compound, space group, method, remark, highest phonon wavenumber at q = 0 (without LO–TO splitting) [1/cm]
AlIn5N3Sb3, "P3m1, #156", PET-OMAD-S (machine-learned potential), without LO-TO splitting, 714